First-principles data

[r²SCAN] amorphous oxide with a metal composition of In:Ga:Zn = 2:1:1, Ga atom (with a share of the trapped electrons; neighbours O at 1.84, 1.96 and 2.04 Å; nearest metal In at 2.66 Å; 1.62 Å from the defect) at an O vacancy holding one H (charge -1; as H on metal; the missing O was bonded to 3 In and 1 Zn; nearest metals Ga at 1.6 Å, In at 1.7 Å, In at 2.4 Å, Zn at 3.0 Å and In at 3.6 Å) (remark: a learned potential made the glass; metals trap two of the electrons, and in HSE06 such forms are almost never as stable as charge +1): gain of s electrons in the atom's sphere (relative to the same atom without the defect) = 0.13
[r²SCAN] amorphous oxide with a metal composition of In:Ga:Zn = 10:1:1, Ga atom (with a share of the trapped electrons; neighbours O at 1.82, 1.89 and 1.89 Å; nearest metal In at 3.05 Å; 1.81 Å from the defect) at an O vacancy (charge 0; the missing O was bonded to 2 In and 1 Ga; nearest metals Ga at 1.8 Å, In at 2.1 Å, In at 2.6 Å, In at 3.1 Å and In at 3.2 Å) (remark: a learned potential made the glass; it may ionize in a larger cell): gain of s electrons in the atom's sphere (relative to the same atom without the defect) = 0.08
[r²SCAN] amorphous oxide with a metal composition of In:Ga:Zn = 1:2:1, In atom (with a share of the trapped electrons; neighbours O at 2.15, 2.17 and 2.18 Å; H at 2.43 Å; nearest metal Ga at 2.68 Å; 1.63 Å from the defect) at an O vacancy holding one H (charge -1; as H on metal; the missing O was bonded to 1 In and 2 Ga; nearest metals In at 1.6 Å, Ga at 1.7 Å, Ga at 2.0 Å, Zn at 3.4 Å and In at 3.8 Å) (remark: a learned potential made the glass; metals trap two of the electrons, and in HSE06 such forms are almost never as stable as charge +1): gain of s electrons in the atom's sphere (relative to the same atom without the defect) = 0.15
[r²SCAN] amorphous oxide with a metal composition of In:Ga:Zn = 1:3:2, Ga atom (with a share of the trapped electrons; neighbours O at 1.84, 1.88 and 1.92 Å; nearest metal In at 2.65 Å; 4.57 Å from the defect) at interstitial H (charge -1; as a hydroxyl; nearest metals Ga at 2.4 Å, Zn at 2.5 Å, Zn at 2.5 Å, Zn at 2.7 Å and Ga at 2.7 Å) (remark: a learned potential made the glass; metals trap two of the electrons, and in HSE06 such forms are almost never as stable as charge +1; includes a lasting rearrangement of the glass): gain of s electrons in the atom's sphere (relative to the same atom without the defect) = 0.10
[r²SCAN] amorphous In-Ga-Zn oxide (In:Ga:Zn = 1:3:6), Zn atom (with a share of the trapped electrons; neighbours O at 1.93, 2.05 and 2.06 Å; nearest metal Zn at 2.50 Å; 3.02 Å from the defect) at interstitial H (charge -1; as a hydroxyl; nearest metals Ga at 2.3 Å, Zn at 2.4 Å, Zn at 2.5 Å, Zn at 2.6 Å and Zn at 2.6 Å) (remark: a learned potential made the glass; metals trap two of the electrons, and in HSE06 such forms are almost never as stable as charge +1; includes a lasting rearrangement of the glass): gain of s electrons in the atom's sphere (relative to the same atom without the defect) = 0.05
[r²SCAN] amorphous In-Ga-Zn oxide (In:Ga:Zn = 5:1:6), In atom (with a share of the trapped electrons; neighbours O at 2.09, 2.12, 2.19 and 2.25 Å; nearest metal Zn at 3.02 Å; 2.27 Å from the defect) at an O vacancy (charge 0; the missing O was bonded to 2 In and 2 Zn; nearest metals Zn at 2.1 Å, In at 2.3 Å, Zn at 2.3 Å, In at 2.5 Å and Zn at 2.9 Å) (remark: a learned potential made the glass; it may ionize in a larger cell): gain of s electrons in the atom's sphere (relative to the same atom without the defect) = 0.10
[r²SCAN] amorphous InGaZnO4 (cooled at 3 K/ps), Ga atom (with a share of the trapped electrons; neighbours O at 1.85, 2.04 and 2.09 Å; nearest metal Zn at 2.61 Å; 1.56 Å from the defect) at an O vacancy holding one H (charge -1; as H on metal; the missing O was bonded to 2 Ga and 1 Zn; nearest metals Ga at 1.6 Å, Zn at 1.7 Å, Ga at 2.1 Å, Ga at 3.1 Å and Zn at 3.5 Å) (remark: a learned potential made the glass; it may ionize in a larger cell; metals trap two of the electrons, and in HSE06 such forms are almost never as stable as charge +1): gain of s electrons in the atom's sphere (relative to the same atom without the defect) = 0.14
[r²SCAN] a-Ga₂O₃, Ga atom (with a share of the trapped electrons; neighbours O at 1.87, 1.90 and 1.93 Å; nearest metal Ga at 2.46 Å; 1.66 Å from the defect) at an O vacancy (charge 0; the missing O was bonded to 3 Ga; nearest metals Ga at 1.7 Å, Ga at 1.9 Å, Ga at 3.1 Å, Ga at 3.2 Å and Ga at 3.7 Å) (remark: a learned potential made the glass; includes a lasting rearrangement of the glass): gain of s electrons in the atom's sphere (relative to the same atom without the defect) = 0.10
[r²SCAN] amorphous In-Ga-Zn oxide (In:Ga:Zn = 3:1:1), In atom (with a share of the trapped electrons; neighbours O at 2.10, 2.13, 2.14 and 2.22 Å; nearest metal In at 3.05 Å; 1.91 Å from the defect) at an O vacancy (charge 0; the missing O was bonded to 3 In; nearest metals In at 1.9 Å, In at 1.9 Å, In at 2.0 Å, Ga at 3.5 Å and In at 3.8 Å) (remark: a learned potential made the glass): gain of s electrons in the atom's sphere (relative to the same atom without the defect) = 0.07
[r²SCAN] amorphous oxide with a metal composition of In:Ga:Zn = 4:1:1, In atom (with a share of the trapped electrons; neighbours O at 2.10, 2.17, 2.24 and 2.29 Å; nearest metal In at 2.92 Å; 1.67 Å from the defect) at an O vacancy holding one H (charge -1; as H on metal; the missing O was bonded to 3 In and 1 Ga; nearest metals In at 1.6 Å, In at 1.7 Å, In at 2.5 Å, In at 3.3 Å and In at 3.4 Å) (remark: a learned potential made the glass; it may ionize in a larger cell; metals trap two of the electrons, and in HSE06 such forms are almost never as stable as charge +1): gain of s electrons in the atom's sphere (relative to the same atom without the defect) = 0.10
[r²SCAN] amorphous In-Ga-O with In:Ga = 1:5, Ga atom (with a share of the trapped electrons; neighbours O at 1.84, 1.89 and 2.03 Å; nearest metal Ga at 2.57 Å; 1.54 Å from the defect) at an O vacancy (charge 0; the missing O was bonded to 3 Ga; nearest metals Ga at 1.4 Å, Ga at 1.5 Å, Ga at 2.3 Å, Ga at 2.7 Å and Ga at 3.4 Å) (remark: a learned potential made the glass; includes a lasting rearrangement of the glass): gain of s electrons in the atom's sphere (relative to the same atom without the defect) = 0.10
[r²SCAN] amorphous In-Ga-Zn oxide (In:Ga:Zn = 1:1:4), Ga atom (with a share of the trapped electrons; neighbours O at 1.86, 1.88 and 1.93 Å; nearest metal Zn at 2.65 Å; 1.47 Å from the defect) at an O vacancy (charge 0; the missing O was bonded to 1 Ga and 2 Zn; nearest metals Ga at 1.5 Å, Zn at 1.7 Å, Zn at 1.7 Å, Zn at 3.4 Å and Zn at 3.4 Å) (remark: a learned potential made the glass): gain of s electrons in the atom's sphere (relative to the same atom without the defect) = 0.07
[r²SCAN] amorphous oxide with a metal composition of In:Ga:Zn = 2:2:1, Zn atom (with a share of the trapped electrons; neighbours O at 2.03, 2.10 and 2.18 Å; nearest metal Ga at 2.50 Å; 4.5 Å from the defect) at interstitial H (charge -1; as a hydroxyl; nearest metals Zn at 2.5 Å, In at 2.7 Å, In at 2.8 Å, Ga at 2.9 Å and Zn at 2.9 Å) (remark: a learned potential made the glass; it may ionize in a larger cell; metals trap two of the electrons, and in HSE06 such forms are almost never as stable as charge +1; includes a lasting rearrangement of the glass): gain of s electrons in the atom's sphere (relative to the same atom without the defect) = 0.05
[r²SCAN] amorphous In-Ga-O with In:Ga = 1:1, In atom (with a share of the trapped electrons; neighbours O at 2.12, 2.31, 2.34, 2.37 and 2.48 Å; nearest metal In at 2.98 Å; 1.89 Å from the defect) at an O vacancy (charge 0; the missing O was bonded to 3 In; nearest metals In at 1.7 Å, In at 1.9 Å, In at 2.6 Å, Ga at 3.4 Å and Ga at 3.5 Å) (remark: a learned potential made the glass): gain of s electrons in the atom's sphere (relative to the same atom without the defect) = 0.12
[r²SCAN] amorphous In-Ga-Zn oxide (In:Ga:Zn = 5:1:3), In atom (with a share of the trapped electrons; neighbours O at 2.12, 2.33 and 2.40 Å; H at 2.43 Å; nearest metal In at 2.84 Å; 1.89 Å from the defect) at an O vacancy holding one H (charge -1; as H on metal; the missing O was bonded to 3 In and 1 Zn; nearest metals In at 1.9 Å, Zn at 2.3 Å, In at 2.3 Å, In at 2.5 Å and In at 3.7 Å) (remark: a learned potential made the glass; it may ionize in a larger cell; metals trap two of the electrons, and in HSE06 such forms are almost never as stable as charge +1): gain of s electrons in the atom's sphere (relative to the same atom without the defect) = 0.27
[r²SCAN] amorphous In-Ga-O with In:Ga = 1:2, In atom (with a share of the trapped electrons; neighbours O at 2.11, 2.14, 2.14 and 2.60 Å; nearest metal In at 2.75 Å; 3.91 Å from the defect) at an O vacancy holding one H (charge -1; as H on metal; the missing O was bonded to 4 Ga; nearest metals Ga at 1.7 Å, Ga at 2.0 Å, Ga at 2.2 Å, Ga at 2.2 Å and Ga at 3.3 Å) (remark: a learned potential made the glass; it may ionize in a larger cell; metals trap two of the electrons, and in HSE06 such forms are almost never as stable as charge +1): gain of s electrons in the atom's sphere (relative to the same atom without the defect) = 0.19